Simulation summary

With LDA, we obtain for Mg1 Pt1 Rh1 Sc1 (space group F-43m, No. 216) a heat of formation of -0.96 eV per atom.
With PET-MAD-S 1.6 (machine-learned potential), we obtain for In3 N1 P1 Sb1 (space group P3m1, No. 156) a heat of formation of 0.02 eV per atom.
Calculations on Ag1 Cl6 Cu1 (space group R-3, No. 148) with LDA yield a heat of formation of -0.46 eV per atom.
With r2SCAN, we obtain for S3 Se1 Ti1 Zr1 (space group Cm, No. 8) (remark: doubtful: it includes the strain energy of another functional's geometry) a heat of formation of -1.60 eV per atom.
With PBEsol, we obtain for In5 Mg3 Pd4 (space group P-43m, No. 215) a heat of formation of -0.43 eV per atom.
With r2SCAN, we obtain for Al4HfTiO10 (space group Amm2) a heat of formation of -3.34 eV per atom.
With MS2, we obtain for C1 Sc2 (space group R-3m, No. 166) (remark: doubtful: it includes the strain energy of another functional's geometry) a heat of formation of -0.56 eV per atom.
With RPA@r2SCAN, we obtain for Hf2 N1 (space group P-3m1, No. 164) a heat of formation of -1.25 eV per atom.